Zr4Ti2NbMoSi8 (space group Cm) / GGA-PBE / mean bond length at the Mo site for 7-fold coordination 2.698 Å / mean bond length at the Nb site for 7-fold coordination 2.720 Å
MoWPt4NiSi5 (space group Pm, No. 6) / r²SCAN / mean bond length at the Mo site for 7-fold coordination 2.554 Å / mean bond length at the W site for 7-fold coordination 2.538 Å